First-principles data

Within PBEsol ΔSCF on r2SCAN+rVV10 geometries, a surface Hf atom (bonded to 5 O, and to O of the adsorbate; 0.8 Å below the adsorbate-free surface's top heavy atom) beside reacted O3 (split into O2 (on Hf) and O (on Hf and O)) on bare monoclinic-phase HfO<sub>2</sub> (001) substrate (at a coverage of 0.95/nm²) (remark: its lab check passed, but had no case like this; the surface is metastable, as it has a lower form; its calibration, in a metal, may not carry over; other products may be lower; less sure for a transition metal in a compound) is found to have a Hf 4f7/2 binding energy (referenced to the vacuum level of the adsorbate-free surface, calibrated to one measured line) of 21.65 eV.